DFT results

crystal	space group	case	theory	result
Ti2CN	R-3m	(11-20) surface, 9.0 Å film	DFT (PBEsol)	mean distance to the closest neighbouring atom 2.047 Å; extent of the slab's atomic coordinates along the surface normal 7.577 Å; smallest interatomic separation 1.986 Å
trigonal In₃GaN₃As (11-20)	P3m1, trigonal	5.4 Å film	DFT (PBEsol)	mean distance to the closest neighbouring atom 2.110 Å; extent of the slab's atomic coordinates along the surface normal 4.804 Å; smallest interatomic separation 1.894 Å
trigonal AuAg₂ (0001)	P-3m1, trigonal	7.2 Å film	DFT (PBE)	mean distance to the closest neighbouring atom 2.929 Å; extent of the slab's atomic coordinates along the surface normal 4.776 Å; smallest interatomic separation 2.929 Å
Mo2Ni3P	P63/mmc	(10-10) surface, 4.1 Å film	DFT (PBEsol)	mean distance to the closest neighbouring atom 2.318 Å; extent of the slab's atomic coordinates along the surface normal 2.545 Å; smallest interatomic separation 2.230 Å
fluorite-type PtAl2	Fm-3m	(111) surface, 3.4 Å film	DFT (PBEsol)	mean distance to the closest neighbouring atom 2.478 Å; extent of the slab's atomic coordinates along the surface normal 1.152 Å; smallest interatomic separation 2.478 Å
cubic K₂PdCl₆ (potassium hexachloropalladate(IV))	Fm-3m, cubic	(111)-oriented surface, 5.7 Å film	DFT (PBE)	mean distance to the closest neighbouring atom 2.553 Å; extent of the slab's atomic coordinates along the surface normal 2.724 Å; smallest interatomic separation 2.350 Å
orthorhombic LiCuHf₂Se₅	Cmcm, orthorhombic	2D slab, 1 layer	PBE+D3(BJ)	mean distance to the closest neighbouring atom 2.556 Å; distance between the outermost atomic planes 5.383 Å; cell length a 3.731 Å; b-axis length 16.15 Å
A-type scandium oxide (0001)	-	16.7 Å film	r2SCAN meta-GGA	mean distance to the closest neighbouring atom 2.113 Å; extent of the slab's atomic coordinates along the surface normal 15.35 Å; smallest interatomic separation 2.035 Å
monoclinic TiSbSe₂Te₂	Pm, monoclinic	2D slab, 2 layers	PBE+D3(BJ)	mean distance to the closest neighbouring atom 2.661 Å; distance between the outermost atomic planes 9.583 Å; mean spacing of neighbouring layers 6.146 Å
C40 vanadium disilicide (0001)	P6₄22, hexagonal	12.6 Å film	DFT (PBEsol)	mean distance to the closest neighbouring atom 2.468 Å; extent of the slab's atomic coordinates along the surface normal 10.65 Å; smallest interatomic separation 2.421 Å
trigonal MgZnTe₂ (11-20)	P3m1, trigonal	4.4 Å film	r2SCAN meta-GGA	mean distance to the closest neighbouring atom 2.615 Å; extent of the slab's atomic coordinates along the surface normal 2.815 Å; smallest interatomic separation 2.575 Å
monoclinic HgP₄ (010)	P2₁/c, monoclinic	7.8 Å film	r2SCAN meta-GGA	mean distance to the closest neighbouring atom 2.266 Å; extent of the slab's atomic coordinates along the surface normal 6.954 Å; smallest interatomic separation 2.153 Å
hexagonal Hf₂S (dihafnium sulfide)	P6₃/mmc, hexagonal	(10-10)-oriented surface, 11.6 Å film	DFT (PBEsol)	mean distance to the closest neighbouring atom 2.560 Å; extent of the slab's atomic coordinates along the surface normal 10.40 Å; smallest interatomic separation 2.502 Å
orthorhombic Nb₂CN (100)	Imm2, orthorhombic	4.5 Å film	DFT (PBEsol)	mean distance to the closest neighbouring atom 2.027 Å; extent of the slab's atomic coordinates along the surface normal 2.954 Å; smallest interatomic separation 1.963 Å
monoclinic Mo₂S₃Se	P2₁/m, monoclinic	2D slab, 2 layers	r2SCAN+D3(BJ)	mean distance to the closest neighbouring atom 2.419 Å; distance between the outermost atomic planes 9.568 Å; mean spacing of neighbouring layers 6.208 Å
cubic Cs₂ScInF₆ (110)	Fm-3m, cubic	6.7 Å film	DFT (PBE)	mean distance to the closest neighbouring atom 2.256 Å; extent of the slab's atomic coordinates along the surface normal 5.028 Å; smallest interatomic separation 1.968 Å
trigonal CdMgS₂ (11-20)	P3m1, trigonal	4.1 Å film	DFT (PBEsol)	mean distance to the closest neighbouring atom 2.394 Å; extent of the slab's atomic coordinates along the surface normal 2.475 Å; smallest interatomic separation 2.370 Å
orthorhombic PdSeS (100)	Pca2₁, orthorhombic	11.6 Å film	DFT (PBEsol)	mean distance to the closest neighbouring atom 2.272 Å; extent of the slab's atomic coordinates along the surface normal 10.30 Å; smallest interatomic separation 2.225 Å
CuPt-ordered Ga2PAs	R3m	(11-20) surface, 6.0 Å film	DFT (PBE)	mean distance to the closest neighbouring atom 2.375 Å; extent of the slab's atomic coordinates along the surface normal 4.547 Å; smallest interatomic separation 2.319 Å
orthorhombic Ti₂Co₄AgAl (100)	Cmmm, orthorhombic	6.0 Å film	DFT (PBEsol)	mean distance to the closest neighbouring atom 2.406 Å; extent of the slab's atomic coordinates along the surface normal 5.146 Å; smallest interatomic separation 2.323 Å
4Hb-tantalum diselenide	P6₃/mmc, hexagonal	2D slab, 4 layers	PBE+D3(BJ)	mean distance to the closest neighbouring atom 2.595 Å; distance between the outermost atomic planes 21.75 Å; mean spacing of neighbouring layers 6.132 Å
LaCu2Si2	I4/mmm	(100) surface, 4.1 Å film	DFT (PBEsol)	mean distance to the closest neighbouring atom 2.468 Å; extent of the slab's atomic coordinates along the surface normal 2.121 Å; smallest interatomic separation 2.337 Å
MgCuAl2	Cmcm	(001) surface, 10.7 Å film	DFT (PBEsol)	mean distance to the closest neighbouring atom 2.520 Å; extent of the slab's atomic coordinates along the surface normal 9.772 Å; smallest interatomic separation 2.453 Å
rhombohedral Mg₂AsCl (11-20)	R3m, rhombohedral	6.5 Å film	DFT (PBEsol)	mean distance to the closest neighbouring atom 2.533 Å; extent of the slab's atomic coordinates along the surface normal 4.830 Å; smallest interatomic separation 2.421 Å
orthorhombic Ni₂InSb (100)	Pmn2₁, orthorhombic	3.8 Å film	DFT (PBEsol)	mean distance to the closest neighbouring atom 2.471 Å; extent of the slab's atomic coordinates along the surface normal 3.173 Å; smallest interatomic separation 2.440 Å
cubic YbTe (ytterbium telluride)	Fm-3m, cubic	(001)-oriented surface, 9.3 Å film	r2SCAN meta-GGA	mean distance to the closest neighbouring atom 3.088 Å; extent of the slab's atomic coordinates along the surface normal 6.458 Å; smallest interatomic separation 3.035 Å
orthorhombic Ti₂HgSn (110)	Pmmm, orthorhombic	9.7 Å film	DFT (PBEsol)	mean distance to the closest neighbouring atom 2.865 Å; extent of the slab's atomic coordinates along the surface normal 8.029 Å; smallest interatomic separation 2.832 Å
monoclinic MgZnO₂ (010)	C2/m, monoclinic	7.5 Å film	DFT (PBEsol)	mean distance to the closest neighbouring atom 2.034 Å; extent of the slab's atomic coordinates along the surface normal 5.979 Å; smallest interatomic separation 1.972 Å
orthorhombic Na₂Te (sodium telluride)	Pnma, orthorhombic	(010)-oriented surface, 9.6 Å film	DFT (PBE)	mean distance to the closest neighbouring atom 3.048 Å; extent of the slab's atomic coordinates along the surface normal 7.683 Å; smallest interatomic separation 3.004 Å
CoCuAl2	P4/mmm	(110) surface, 8.1 Å film	DFT (PBEsol)	mean distance to the closest neighbouring atom 2.438 Å; extent of the slab's atomic coordinates along the surface normal 6.232 Å; smallest interatomic separation 2.354 Å
GaN (gallium nitride)	-	thin film exposing the (110) face, about 8 Å thick, with Al for the outermost Ga	DFT-LDA	mean distance to the closest neighbouring atom 1.858 Å; distance between the outermost atomic planes 6.220 Å; shortest interatomic distance between a substituted site and the remainder of the film 1.785 Å
Sc2AlIn3N6	C2/m	(010) surface, 4.8 Å film	DFT-LDA	mean distance to the closest neighbouring atom 2.096 Å; extent of the slab's atomic coordinates along the surface normal 3.175 Å; smallest interatomic separation 2.047 Å